Simulation summary

DFT (LDA) run on Ca4MgTe5(11-20) slab (R-3m, No. 166), 4.4-Å-thick slab finished: electron affinity = 2.96 eV
DFT (LDA) run on CaSn2O4 (Imma, No. 74), point defect Ga_Sn (6-fold site), 1/8 substitution (remark: doubtful: it includes the strain energy of another functional's geometry) finished: substitutional energy = -0.28 eV
hybrid DFT (HSE06) run on BeP2(001) slab (P2_1/c, No. 14), 6.9-Å-thick slab finished: ionisation energy = 5.53 eV
DSH run on LiScTi2O6 (R3, No. 146) finished: calculated maximum gap around the Fermi energy = 6.080 eV, calculated energy separation between the highest filled and lowest empty states = 6.080 eV
DFT (r2SCAN) run on Y3NbO7 (C222_1, No. 20) finished: elastic-constant Debye temperature TD = 549.6 K
hybrid DFT (HSE06) run on Zr6IrSb2 (P31m, No. 157), neutral point defect Zr_i, 27-atom cell, chemical potentials of the pure elements (remark: doubtful: it includes the strain energy of another functional's geometry) finished: E_f = 5.07 eV
DFT (r2SCAN) run on SrMg8Ir4 (I4/mmm, No. 139), neutral point defect V_Ir, 52-atom simulation cell (remark: doubtful: the cell's symmetry or starting geometry may have kept it from a lower structure) finished: average outward relaxation of the first-neighbor shell around the defect = 0.045 angstrom, largest displacement of a host atom = 0.117 angstrom
r²SCAN+rVV10 run on Sn6SiO8 (F-43m, No. 216), point defect Bi_Si, 1/4 substitution finished: calculated energy separation between the highest filled and lowest empty states = 0.000 eV
PET-MAD-S 1.6 (machine-learned potential) run on ScZr5Zn4 (P4/mmm, No. 123) (remark: doubtful: it relaxed to a cell whose proportions differ from the given one's by over 8%) finished: enthalpy of formation = -0.25 eV per atom
DFT (r2SCAN) run on Rb3LaCl6(010) slab (C2/m, No. 12), 12.0-Å-thick slab finished: electron affinity = 2.52 eV
hybrid DFT (HSE06) run on LiAuP2 (Cc, No. 9), neutral point defect V_P (4-fold site), 32-atom simulation cell finished: calculated maximum gap around the Fermi energy = 0.852 eV, calculated energy separation between the highest filled and lowest empty states = 0.000 eV
DFT-PBEsol run on In2GaAlTe4(100) slab (I-42m, No. 121), 16.6-Å-thick slab (remark: doubtful: the cells may differ in a second way, such as a distortion that only some of them made, so their differences needn't come from the stated change) finished: electron affinity = 4.65 eV
DFT (r2SCAN) run on IrAl3 (P63/mmc), In substituting for Al (3-fold site), 1.85% In (remark: doubtful: the cells may differ in a second way, such as a distortion that only some of them made, so their differences needn't come from the stated change) finished: average nearest-neighbor distance at the 3-coordinate dopant site = 2.684 angstrom
DFT (r2SCAN) run on Zn2Ga (I4/mmm, No. 139), neutral point defect N_i, 27-atom simulation cell finished: largest displacement of a host atom = 0.257 angstrom
DFT (r2SCAN) run on AuTlS2(100) slab (P4/mbm, No. 127), 7.4-Å-thick slab finished: calculated Eg^dir = 1.129 eV
SevenNet-0 (machine-learned potential) run on La5AgPb3 (P6_3/mcm, No. 193) finished: enthalpy of formation = -0.56 eV per atom